## Sc$_2$V$_2$O$_7$ (111) surface (Fd$\bar{3}$m)
r²SCAN results
surface energy γ: 0.93 J m-2

## ErPt5Ga2 (I4/mmm), (112) surface
r²SCAN results
surface energy γ: 1.61 J m-2

## Os$_3$Ge$_3$As$_4$ (321) surface (Im$\bar{3}$m)
r2SCAN+rVV10 results
surface energy γ: 1.14 J m-2

## Rh$_{12}$Pt$_2$As$_7$ (3$\bar{1}$$\bar{2}$1) surface (R$\bar{3}$)
r²SCAN results
surface energy γ: 1.51 J m-2

## CaCu5-type ThNi$_5$ (0001) surface
r²SCAN results
surface energy γ: 2.16 J m-2

## LaY(BO3)2 (R-3), (10-17) surface
r²SCAN results
surface energy γ: 0.90 J m-2

## half-Heusler ZrPtPb (110) surface
r2SCAN+rVV10 results
surface energy γ: 1.87 J m-2

## Ba$_3$Sn$_2$Te$_6$ (01$\bar{1}$5) surface (R$\bar{3}$c)
r²SCAN results
remark: perhaps lowered by a distortion
surface energy γ: 0.27 J m-2

## NaO$_{2}$Sc$_{2}$Sn (#164), (0001) facet
r²SCAN results
surface energy γ: 0.26 J m-2

## K$_6$Bi$_2$O (011) surface (Amm2)
r2SCAN+rVV10 results
surface energy γ: 0.31 J m-2

## LaLu(BO3)2 (Pmc21), (001) surface
r²SCAN results
surface energy γ: 1.12 J m-2

## Li$_3$Sn (210) surface (Fm$\bar{3}$m)
r²SCAN results
surface energy γ: 0.75 J m-2

## CaSnTe2 (Fd-3m), (110) surface
r2SCAN+rVV10 results
surface energy γ: 0.51 J m-2

## trigonal LiNbO$_3$ (02$\bar{2}$1) surface
r²SCAN results
surface energy γ: 1.17 J m-2

## KNdCl$_4$ (102) surface (P4/mmm)
r2SCAN+rVV10 results
surface energy γ: 0.28 J m-2

## YCuSb (P-6m2), (0001) surface
r²SCAN results
surface energy γ: 1.32 J m-2